## LiCdTi2Al2Ga2 (space group Fmm2, No. 42)
MACE-MPA-0 (machine-learned potential) results
cell volume per atom: 16.1 A^3/atom

## VCr5 intermetallic (space group Cmmm, No. 65), (010) surface, 12.0 Å film
DFT-r2SCAN results
surface formation energy: 3.55 J/m^2

## rutile VO2, Pb_V defect, 1 in 8
r2SCAN+rVV10 results
electronic density of states near the Fermi level (within about 0.4 eV): 0.349 states/eV per atom
spin polarization around the Fermi energy: 98.47 %
net μ_spin per cell: 7 μ_B
maximum local spin moment: 1.062 μ_B

## copper cobalt bromide (Cu2CoBr4) (space group I-42m, No. 121), (101) surface, 4.9 Å film
HISS results
maximum local spin moment: 2.691 μ_B

## YbNiGa intermetallic (space group Pnma, No. 62), (001) surface, 11.0 Å film
SOGGA results
work function φ: 2.63 eV

## Li2MgZnN2 (space group R3m)
DFT-PBEsol results
remark: without LO-TO splitting
highest phonon wavenumber at q = 0 (without LO–TO splitting): 551 cm^-1

## hafnium titanium telluride (HfTi2Te6), vanadium replacing titanium in a sheet, 1 in 8
HSEsol results
remark: doubtful: the moment doesn't fit the electron count, so bands are partly filled on this k-mesh
computed ε(lowest unoccupied) − ε(highest occupied): 0.000 eV
net μ_spin per cell: 2.811 μ_B
maximum local spin moment: 2.491 μ_B

## ScCuSnS3 (space group Cmc21)
DFT-PBEsol results
lowest zone-center optical phonon frequency (negative if imaginary): 32.87 cm^-1

## SrGeOSe2 (space group P2_12_12_1, No. 19), (100) surface, 7.0 Å film
SevenNet-l3i5+D3(BJ) (machine-learned potential) results
surface formation energy: 0.54 J/m^2

## tantalum titanium oxide (Ta2TiO6) (space group P4_2/mnm, No. 136), neutral Vac_Ti defect, 36-atom cell
DFT-PBEsol results
electronic density of states near the Fermi level (within about 0.4 eV): 0.352 states/eV per atom
spin polarization around the Fermi energy: 28.37 %
net μ_spin per cell: 2.429 μ_B
maximum local spin moment: 0.524 μ_B

## CsLiSeO4 (space group F-43m)
DFT (LDA) results
remark: doubtful: it includes the strain energy of another functional's geometry
formation energy from the elements: -1.69 eV per atom

## In2Ga4Te3S3, Sb_Te defect (next to 1 Ga and 2 In) in a sheet, 11.1% Sb
vdW-DF-C09 results
remark: doubtful
work function φ: 5.23 eV

## barium arsenide (BaAs) (space group P-1, No. 2)
PET-OMat-S (machine-learned potential) results
cell volume per atom: 34.4 A^3/atom

## VMoAs4 (space group Cm), (010) surface, 4.9 Å film
BEEF-vdW results
electronic density of states near the Fermi level (within about 0.2 eV): 0.694 states/eV per atom

## palladium iron telluride (PdFeTe2) (space group P-3m1, No. 164), (11-20) surface, 8.0 Å film
DFT-r2SCAN results
computed band gap: 0.00 eV

## MnAsS4 (space group C2/m, No. 12), 2D sheet, 1 layer
rVV10 results
magnetization M: 0.35 Bohr magnetons per atom

## WMoAl2 (space group P4mm)
PET-OMAD-S (machine-learned potential) results
stiffness matrix element C44: 122.2 GPa
Hill-averaged Poisson ratio: 0.302
isotropic aggregate V_P: 5.565 km s⁻¹
polycrystalline shear wave velocity: 2.963 km s⁻¹
θ_D from the mean sound velocity: 399.0 K

## Ca3Ga4Al2 intermetallic (space group C2/m, No. 12), neutral O_i defect, 27-atom cell
DFT-PBEsol results
electronic density of states near the Fermi level (within about 0.4 eV): 0.320 states/eV per atom

## RhGa4Al intermetallic (space group I4/mcm, No. 140), Sn_Al defect, 1 in 4
DFT (LDA) results
electronic density of states near the Fermi level (within about 0.4 eV): 0.357 states/eV per atom

## CdAt2 (space group Fdd2, No. 43)
optPBE-vdW results
reciprocal of the direction-averaged inverse hole effective mass: 0.412 m_0

## MgLa12In3 (space group P4/mmm), neutral La vacancy (site 1 of 5), 32-atom cell
DFT-r2SCAN results
average nearest-neighbor outward relaxation at the defect site: -0.097 Å
maximum host-atom displacement: 0.656 Å

## BiGaO3 (space group Pmc21), (010) surface, 5.9 Å film
HISS results
E_vac − E_CBM: 3.25 eV

## 6H-Ba4Ta2O9 (space group P6_3/m, No. 176), Sn_Ta defect, 1 in 4
WC results
net μ_spin per cell: 0.994 μ_B
maximum local spin moment: 0.176 μ_B

## cesium bismuth nitride (CsBiN) (space group C2/m, No. 12)
DFT (LDA) results
electronic density of states near the Fermi level (within about 0.2 eV): 0.559 states/eV per atom

## ordered Zn0.75Cd0.25SnAs1.5Sb0.5 (space group P1, No. 1)
DFT-HSE06 results
remark: doubtful: it includes the strain energy of another functional's geometry
ΔH_mix relative to Cd2Sn2As3Sb (C2) and Zn2Sn2As3Sb (C2): 5.591 meV per atom

## zinc oxide (ZnO) (space group Pnma, No. 62), (001) surface, 5.2 Å film
DFT-PBEsol results
surface formation energy: 0.46 J/m^2

## MoIr3Al2 intermetallic (space group P4/mmm, No. 123)
DFT-PBEsol results
lowest zone-center optical phonon frequency (negative if imaginary): 95.14 cm^-1

## Ga3PSb2 (space group R3, No. 146)
DFT-r2SCAN results
lattice constant a: 7.203 Å
lattice parameter c: 20.61 Å

## cubic CuCr2O4, neutral Vac_Cu defect, 28-atom cell
DFT-PBEsol results
electronic density of states near the Fermi level (within about 0.4 eV): 0.581 states/eV per atom
spin polarization around the Fermi energy: 98.63 %
net μ_spin per cell: 19 μ_B
maximum local spin moment: 2.181 μ_B

## TiRuCoAl intermetallic (space group F-43m, No. 216), (110) surface, 10.4 Å film
DFT-PBEsol results
work function φ: 4.57 eV

## scandium manganese oxide (ScMnO3) (space group P2_1/c, No. 14)
DFT (LDA) results
remark: not the ground state
maximum local spin moment: 3.848 μ_B
expt.: ScMnO3 (hexagonal YMnO3 type, P63cm): ordered moment 4 μB (for Mn, approximate, neutron diffraction)

## gold germanide (Au3Ge2) (space group P-1, No. 2), (100) surface, 19.5 Å film
DFT-r2SCAN results
electronic density of states near the Fermi level (within about 0.2 eV): 0.323 states/eV per atom